Crystal	Space group	Case	Functional	Remark	Result
a-In–Ga–Zn–O with cation ratio In:Ga:Zn = 4:1:1	-	In atom (bonded to 4 O; 3.53 Å from the defect) at an O vacancy (charge 0; the missing O was bonded to 3 In; nearest metals In at 1.5 Å, In at 1.9 Å, In at 2.9 Å, In at 3.5 Å and In at 3.7 Å)	LAK on r2SCAN geometries	such values missed their lab check, which had only other elements; a learned potential made the glass; the structure isn't a minimum in HSE06	QCC C_Q for In-115 -233 MHz
stack of two identically oriented MoSe2 monolayers gliding from the AbA BcB to the AbA CaC arrangement	-	biaxially strained by -1%, stacking written from the bottom layer up, anion sites capitalized	DFT (LDA)	not checked against measurements; the LDA lacks long-range dispersion	interlayer BE 12.82 meV/Å²
gaseous S2Cl2	-	name: disulfur dichloride	binary-encounter-Bethe (BEB) theory on Hartree-Fock orbitals with an ωB97M-V threshold	-	σ_max (total electron-impact ionization) 12.6 Å²
(Zn, Si)-codoped w-Al0.67Sc0.33N with Zn on 8.33% and Si on 8.33% of cation sites	-	zero stress, single Al24Sc16Si4Zn4N48 SQS, monodomain state	DFT-r2SCAN	not checked against measurements	piezoelectric tensor element e33 2.37 C/m²; piezoelectric tensor element e31 -0.68 C/m²; piezoelectric tensor element e15 -0.26 C/m²; piezoelectric modulus e31,f of a laterally clamped film -2.10 C/m²
copper dialuminide	No. 140	freestanding (110) thin film (t = 0.99 nm), 9 atomic layers, symmetric Al termination, as-cut d12 = 1.35 Å to the subsurface Al layer	DFT-r2SCAN	-	optimized spacing between layers 1 and 2, counted from the top surface 1.229 angstrom; optimized spacing between layers 2 and 3, counted from the top surface 0.913 angstrom; optimized spacing between layers 3 and 4, counted from the top surface 0.721 angstrom
Co(0001) with 4.8 Br/nm² on the terrace	-	etch step *CoBr + *Br → CoBr2(g) (the Co is an adatom, and takes Br from the terrace), surface area of 0.84 nm² per cell	transition-state theory on RPBE//r2SCAN+rVV10	not checked against measurements; the products lie above the transition state	log10(k [s⁻¹]) of the activated step at 25 °C 11.4; log10(k [s⁻¹]) of the activated step at 250 °C 11.8; log10(k [s⁻¹]) of the activated step at 600 °C 12.0
a shorted capacitor of tetragonal (P4mm) BaTiO3 (001) between RuO2-ended SrRuO3(001) electrodes	-	17 cation planes thick, ending in BaO, cubic perovskite SrRuO3 strained to fit the film, abrupt single-domain model, with Pb in place of all the outermost cations at its top interface, polarized away from the top interface	PBEsol on r2SCAN+rVV10 geometries	not checked against measurements; a band edge is near the Fermi level in r2SCAN+rVV10, so carriers may spill into the film	out-of-plane electric field E_film (negative if opposed to the polarization P) -1.9 MV/cm
gas-phase ion-pair formation e⁻ + Zr(NEt2) → Zr⁻ + NEt2⁺ (rearranged) + e⁻	-	-	PBE0-D3(BJ)//ωB97X-D3(BJ)	not checked against measurements; a ground state's spin is unsure; an atom's spin-orbit lowering may be too small	thermodynamic threshold energy at 0 K 8.02 eV
a-In–Ga–Zn–O with cation ratio In:Ga:Zn = 1:4:1	-	O atom (bonded to 2 Ga and 1 Zn; 3.42 Å from the defect) at an O vacancy (charge 0; the missing O was bonded to 3 Ga; nearest metals Ga at 1.6 Å, Ga at 1.7 Å, Ga at 2.4 Å, Ga at 2.8 Å and Ga at 3.2 Å)	LAK on r2SCAN geometries	such values missed their lab check; a learned potential made the glass	¹⁷O NMR quadrupolar coupling parameter C_Q 4.90 MHz
amorphous In-Zn oxide (In:Zn = 1:1)	-	O atom (bonded to 1 In and 3 Zn; 2.59 Å from the defect) at an O vacancy holding one H (charge +1; as H on metal; the missing O was bonded to 1 In and 3 Zn; nearest metals Zn at 1.7 Å, In at 2.2 Å, Zn at 2.4 Å, Zn at 2.5 Å and In at 3.3 Å)	DFT-r2SCAN	such values missed their lab check; a learned potential made the glass	¹⁷O NMR quadrupolar coupling parameter C_Q -3.55 MHz; asymmetry parameter η of the electric field gradient tensor 0.24
gaseous ZrPhCl3	-	name: trichloro(phenyl)zirconium	ωB97M-V//ωB97X-D3(BJ)	not checked against measurements	IE_v 9.44 eV; adiabatic IE 8.91 eV; vertical first electron affinity 1.08 eV; electron affinity (adiabatic) 1.48 eV; anion vertical detachment energy 1.90 eV
Ag on Zn(0001) in pseudomorphic registry	-	2-ML overlayer	r2SCAN+rVV10	-	surface work function 4.88 eV; nearest-neighbor distance from the first layer to substrate Zn 2.90 angstrom; net Bader charge per atom of the first layer -0.04 e; absolute Hirshfeld spin moment per atom of the top layer 0.00 Bohr magnetons; d-band center (εd) of the topmost layer relative to EF -4.77 eV
amorphous Al2O3 with 7.2 OH per nm²	-	inhibitor layer of pentanenitrile (bound by BuCN + H* → C5H10N*), 1.11 nm² cell	optB88-vdW//r2SCAN+rVV10	r2SCAN+rVV10 missed its lab check on layers' densities and losses; one patch of a glass that a learned potential made; sensitive to the site; the slab has a lower form; this layer may not form	coverage at saturation, defined by site exhaustion or by further molecules gaining over 0.5 eV less than the first 4.5 molecules per nm²
SiH2Cl2 adsorbed on a free monolayer of WS2	-	coverage 0.72 per nm², intact	r2SCAN+rVV10	-	slab deformation energy 0.00 eV; ΔE_def of the adsorbate 0.00 eV; E_int between the deformed adsorbate and surface -0.32 eV; ΔEc,nl on adsorption (nonlocal dispersion term) -0.24 eV; ΔZPVE upon adsorption 0.01 eV; top harmonic vibrational wavenumber of the adsorbate 2275 1/cm
rutile magnesium fluoride	No. 136	Zn_i, best-case growth conditions for incorporation, μ_Zn = 0 eV with the elemental standard state as zero	r2SCAN with HSE06 band edges	a lower state may be missing; not checked against measurements	ΔEf(q = +1) with the Fermi energy at the VBM -0.73 eV; ΔEf(q = 0) with the Fermi energy at the VBM 5.62 eV
Ir(111)-(2×2)-O (θ = 1/4, fcc sites)	-	C atom (in C10H9Ru; bonded to H, 2 C and Ru; one of 9 alike) of the adsorbed product of the step RuCp2 → C10H9Ru* + H* (RuCp2 dissociates at a C-H bond of a ring), θ = 0.98 nm⁻²	PBEsol ΔSCF on r2SCAN+rVV10 geometries	its lab check passed, but had no case like this; the product may have lower forms	BE(C 1s) relative to the Fermi edge with single-line experimental calibration 284.46 eV
gas-phase dissociative electron attachment e⁻ + Zr(iPr)Cl3 → ZrCl3 + iPr⁻	-	-	ωB97M-V//ωB97X-D3(BJ)	not checked against measurements	thermodynamic threshold energy at 0 K 2.94 eV
AlMe2Cl adsorbed on bare bixbyite Y2O3(111)	-	not dissociated, surface concentration 0.52E14 cm-2	r2SCAN+rVV10	not checked against measurements; partly dissociated, with a bond stretched by over 18%; counts from the monomer, though the vapour can be largely dimers	E_ads (negative for stable adsorption) -3.60 eV
SrF2(111)	-	reaction Sr* + 2 F* + CH3OH(g) → Sr vacancy + SrF(OCH3)(g) + HF(g) at a top Sr atom (originally bonded to 7 F), surface area of 1.29 nm² per cell	RPBE//r2SCAN+rVV10	r2SCAN+rVV10 missed its lab check on which materials etch	energy of the overall reaction per atom removed 5.78 eV
the reaction cyclo[CH2CHCHCHCHCH]* → C6H6* + H* on Si-terminated C49-TiSi2(021) (axes a < c < b)	-	-	harmonic transition-state theory on r2SCAN+rVV10//rev-vdW-DF2	the same calculation in rev-vdW-DF2 missed its lab check on barriers	log10 of the reverse rate coefficient in s⁻¹ per surface site at 300 °C, for unit coverages of the reacting species 2.1
cleavage of the Si–O bond by aqueous OH⁻ in the Si(OSiH3)2Cl-OSiH3 cluster model of SiO2	-	3 extra explicit H2O, [etchant] = 1 M, associative pathway	B3LYP-D4/C-PCM	this method missed its lab check	Gibbs free energy increase at 25 °C between the two points that define the ωB97M-V barrier 68.6 kJ mol⁻¹
titanium trialuminide	No. 139	vacancy-mediated Fe diffusion, substituting for Al, as a complex with a vacant Al site	RPBE on r2SCAN geometries	not checked against measurements; an upper bound; activation energies built on it missed their lab check	activation energy for migration within the (001) plane 0.86 eV; upper limit on the migration energy for diffusion in all three dimensions 1.16 eV; maximum saddle-point energy of the dopant-moving jumps, with the lowest dopant–vacancy pair as zero 0.86 eV
H_i defect in amorphous In-Ga-Zn oxide, cation ratio In:Ga:Zn = 3:1:2	-	EF at the CBM, referenced to ½H2	HISS	a learned potential made the glass; not checked against measurements; some of its traps are shallow in r2SCAN, and may ionise in a larger cell	formation energy spread (1σ) over sites at charge -1 0.44 eV
Cl atom loss from gaseous SnClBr3 to form SnBr3	-	-	PBE0-D3(BJ)//ωB97X-D3(BJ)	not checked against measurements	0 K bond dissociation energy 3.40 eV
hydrogen diffusion along the (11-22)[1-100] symmetric tilt grain boundary in hexagonal close-packed ruthenium	-	-	DFT-r2SCAN	this method missed its lab check	E(substitutional H) − E(most stable H state there) 1.94 eV; relative stability of the H interstitial (energy above the lowest-energy H state there) 0.00 eV
wurtzite AlN	P63mc	O on N's site, charge 0, spin 1/2, about Cs symmetry, nucleus: Al with 3 N at 1.88 to 1.94 Å and 1 O at 2.03 Å, with the most spin, mean of 2 alike	PBEsol on HSE06 geometries	this charge is never the stable one	aluminum-27 nuclear quadrupole coupling eQV_zz/h 9.11 MHz; ∫(ρ↑ − ρ↓) dV over the atom's Voronoi cell 0.160 electrons
hexagonal boron nitride	-	C_B, at the measured lattice, charge 0, spin 1/2, about C3v symmetry, nucleus: N with 3 B at 1.44 to 1.45 Å, 3.24 Å from the atom with the most spin	r2SCAN on HSE06 geometries	-	¹⁴N nuclear quadrupole coupling constant -0.02 MHz; ∫(ρ↑ − ρ↓) dV over the atom's Voronoi cell 0.004 electrons
InP (F-43m) with Mg on 3.12% of the In sites (6.1×10²⁰ cm⁻³)	-	periodic array of neutral dopants, at the undoped r2SCAN+rVV10 lattice, no spin-orbit coupling	TASK on r2SCAN geometries	not checked against measurements	energy shift of the top of the valence band on doping, with the cores of the host atoms lined up 0.034 eV; VBM spectral weight 99 %; Mg character of the VBM 0.2 %; doping-induced conduction band edge shift (aligned at the host cores) 0.083 eV; CBM spectral weight 96 %; Mg contribution to the conduction band minimum 0.1 %
clean MgO(100)	-	ligand transfer O* + NbF5 → O-NbF4* + F*, which hands F to a top Mg atom (originally bonded to 5 O), surface area of 1.41 nm² per cell	HSE06-D3(BJ)//r2SCAN+rVV10	not checked against measurements; other bonds change too	reaction energy from the separated reactants to the product, at the best site found -4.23 eV
polar orthorhombic (Pca21) HfO2 with Gd on 6.25% of the cation sites, Sc on 6.25% of the cation sites and compensating vacancies on 3.12% of the O sites	-	stress-free, one quasi-random Hf28Gd2Sc2O62 cell, uniform polarization reversal through the tetragonal structure	r2SCAN+rVV10	this method missed its lab check; real films switch at far lower fields	Ec (intrinsic, max. path slope, forward) 10.6 MV/cm; intrinsic Ec from the steepest slope of the path (backward) 7.7 MV/cm
Zn–Sb pair (neutral atoms, isolated)	-	lowest electronic state found, unrestricted calculation	scalar-relativistic r2SCAN	-	⟨S²⟩ at 2.2 Å 0.76; ⟨S²⟩ at 2.4 Å 3.76; ⟨S²⟩ at 2.6 Å 3.77
NH3-aided aqueous reaction of water with the MoO3 model cluster MoO2(OH)-OMoO2OH that breaks the Mo–O bond	-	extra explicit H2O: 3, etchant: 1 mol/L, reaction type: hydrolysis	ωB97M-V/SMD//B3LYP-D4	this method missed its lab check; the metal has fewer neighbors than in many solids, so may react far more easily than its film; the metal may hold too few waters; ωB97M-V's barriers on metals are below measured ones; forms with a further bridge, which can be much lower, were left out	contribution of the gas-phase electronic energy to Δ‡G at T = 25 °C 24.7 kJ mol⁻¹; continuum solvation correction ΔΔG_solv to the free-energy barrier at 25 °C 21.5 kJ mol⁻¹; zero-point correction to the Gibbs free energy barrier at 25 °C -13.6 kJ mol⁻¹; thermal enthalpy contribution to ΔG‡ at 25 °C 0.7 kJ mol⁻¹; contribution of the entropy of activation to ΔG‡ at 25 °C (−TΔS‡) -1.2 kJ mol⁻¹